Calculated properties

formula & symmetry & case & functional & remark & maximum zone-center phonon frequency (no LO-TO splitting) [1/cm] \\
\hline
Al2NP & P3m1 & (0001) in-plane biaxial strain of +0.5% & SevenNet-l3i5 (machine-learned potential) & without LO-TO splitting & 617 \\